## InIr2Ti (I4/mmm), Ti-site Hf (Hf_Ti), 12.5% Hf-doped
rev-vdW-DF2 results
DOS within ~0.4 eV of EF: 0.305 states/eV per atom

## Pt3Si (Pnma)
HSEsol results
DOS within ~0.4 eV of EF: 0.208 states/eV per atom

## Ir2Sn (Pnma)
HSEsol+SOC results
DOS within ~0.4 eV of EF: 0.359 states/eV per atom

## AlCuV (P4/nmm), vanadium-site Ta (Ta_V), 1/8 substitution
HSE06 results
DOS within ~0.4 eV of EF: 0.365 states/eV per atom

## FeMn2Sn (F-43m), neutral vacancy on the Fe sublattice (V_Fe), 32-atom supercell
PBEsol results
remark: doubtful
DOS within ~0.4 eV of EF: 0.750 states/eV per atom
spin polarisation of the electronic states near the Fermi level: 54.39 %
net spin magnetization integrated over the cell: 14.11 μB
maximum spin magnetic moment on a single atom: 2.963 μB

## IrMg4Zn (I4/m)
r²SCAN+rVV10 results
DOS within ~0.4 eV of EF: 0.402 states/eV per atom

## CoNiSi3Ta (R3m), Co-site Mn (Mn_Co), 1/4 substitution
r²SCAN results
DOS within ~0.4 eV of EF: 0.259 states/eV per atom

## SrNbO3 (I4/mcm), neutral Sr vacancy, 40-atom cell
PBEsol results
DOS within ~0.4 eV of EF: 0.234 states/eV per atom